Computed values

We ran r2SCAN with spin–orbit coupling on Cd3Au (P63cm, no. 185) (crystal structure from r2SCAN) and found that its average carrier speed at the Fermi level is 11.8 ×10⁵ m/s.
When Mo6InS8 (R-3, no. 148) (crystal structure from r2SCAN) is calculated with LAK, the average carrier speed at the Fermi level is 2.03 ×10⁵ m/s.
We ran DFT-PBEsol on Ag5Sr (P6/mmm, no. 191) (crystal structure from r2SCAN) and found that its average carrier speed at the Fermi level is 9.69 ×10⁵ m/s.
We ran LAK on Chevrel-phase Mo6TlS8 (crystal structure from r2SCAN) and found that its average carrier speed at the Fermi level is 1.50 ×10⁵ m/s.
We ran DFT-r2SCAN on CuHf2Ge4 (Cmcm, no. 63) (geometry optimized at the r²SCAN level, axis convention c < a < b) and found that its average carrier speed at the Fermi level is 6.33 ×10⁵ m/s.
We ran DFT-HSE06 on Zn3Au6Sr2 (R-3c, no. 167) (crystal structure from r2SCAN) and found that its average carrier speed at the Fermi level is 7.87 ×10⁵ m/s.
When ZrOs2 (P63/mmc) (r2SCAN structure) is calculated with r2SCAN with spin–orbit coupling, the average carrier speed at the Fermi level is 2.36 ×10⁵ m/s.
We ran DFT-r2SCAN on PtBa (P63/mmc, no. 194) (crystal structure from r2SCAN) and found that its average carrier speed at the Fermi level is 5.70 ×10⁵ m/s.
We ran LAK on Pd4Nb5P4 (I4/m, no. 87) (crystal structure from r2SCAN) and found that its average carrier speed at the Fermi level is 3.31 ×10⁵ m/s.
When BeAu (P213, no. 198) (crystal structure from r2SCAN) is calculated with DFT-HSE06, the average carrier speed at the Fermi level is 8.43 ×10⁵ m/s.
When Pb3Lu (Pm-3m, no. 221) (crystal structure from r2SCAN) is calculated with DFT-HSE06, the average carrier speed at the Fermi level is 11.1 ×10⁵ m/s.
When AlPtLa (Pnma, no. 62) (crystal structure from r2SCAN, cell edges b, a, c in order of increasing length) is calculated with LAK, the average carrier speed at the Fermi level is 4.38 ×10⁵ m/s.
We ran LAK on BiLi (P4/mmm, no. 123) (crystal structure from r2SCAN) and found that its average carrier speed at the Fermi level is 15.9 ×10⁵ m/s.
We ran DFT-HSE06 on Al2BaSi2 (I4/mmm, no. 139) (crystal structure from r2SCAN) and found that its average carrier speed at the Fermi level is 6.99 ×10⁵ m/s.
When NaHg2 (P6/mmm) (r2SCAN structure) is calculated with DFT-PBEsol (remark: the lattice has imaginary phonons at 295 K in one or more functionals), the average carrier speed at the Fermi level is 11.3 ×10⁵ m/s.
We ran LAK on Sn2Au4K (I-4c2, no. 120) (crystal structure from r2SCAN) and found that its average carrier speed at the Fermi level is 8.57 ×10⁵ m/s.